First-principles data

Calculations on a surface Hf atom (bonded to 5 O, and to N of the adsorbate; 0.8 Å below the adsorbate-free surface's top heavy atom) beside intact adsorbed HNMe2 on bare monoclinic HfO2(001) (coverage 0.95 per nm²) with HSE06 ΔSCF on r²SCAN+rVV10 geometries (remark: its lab check passed, but had no case like this; the surface is metastable, as it has a lower form; its calibration, in a metal, may not carry over; less sure for a transition metal in a compound) yield a Hf 4f7/2 BE (vs. E_vac of the adsorbate-free surface, one-point calibration to experiment) of 22.10 eV.
With r²SCAN ΔSCF on r²SCAN+rVV10 geometries, we obtain for a Hf atom (in C16H41HfN4; bonded to 4 N, and to O of the surface) of reacted Hf(NEt2)4 (turned into C16H41HfN4 (with H from the slab, on O)) on monoclinic ZrO₂(1̄11) hydroxylated to 4.5 bridged OH groups/nm² (coverage 0.56 × 10¹⁴ cm⁻²) (remark: its lab check passed, but had no case like this; its calibration, in a metal, may not carry over; other products may be lower; less sure for a transition metal in a compound) a Hf 4f7/2 BE (vs. E_vac of the adsorbate-free surface, one-point calibration to experiment) of 20.07 eV.
Calculations on a Hf atom (in C8H25HfN4; bonded to 4 N, and to 2 O of the surface) of reacted Hf(NMe2)4 (split into C6H18HfN3 (on O) and C2H7N (with H from the slab, with no bond to the surface)) on GaN(101̄0) with 1 ML of OH on Ga and 1 ML of H on N (1 ML = one per top-layer atom of that element) (coverage 1.01 × 10¹⁴ cm⁻²) with PBEsol ΔSCF on r²SCAN+rVV10 geometries (remark: its lab check passed, but had no case like this; its calibration, in a metal, may not carry over; other products may be lower; less sure for a transition metal in a compound) yield a Hf 4f7/2 BE (vs. E_vac of the adsorbate-free surface, one-point calibration to experiment) of 19.39 eV.
With PBEsol ΔSCF on r²SCAN+rVV10 geometries, we obtain for a Hf atom (bonded to 4 Cl, and to C of the surface) of intact adsorbed HfCl4 on (2×1)-reconstructed bare diamond(100) surface with unbuckled dimers (coverage 0.99 × 10¹⁴ cm⁻²) (remark: its lab check passed, but had no case like this; a lower magnetic state wasn't used; its calibration, in a metal, may not carry over; less sure, as electrons probably drifted into a level that the hole pulls down; less sure for a transition metal in a compound) a Hf 4f7/2 BE (vs. E_vac of the adsorbate-free surface, one-point calibration to experiment) of 22.16 eV.